Simulation summary

MnZr6Te2 in P-62m was studied in PBE, where its a equals 7.820 Å, its lattice parameter c equals 3.637 Å, its crystallographic density D_x equals 7.392 g/cm³, its mean nearest-neighbour (NN) spacing equals 2.827 Å and its avg. distance from Mn to its 6 NNs equals 2.616 Å.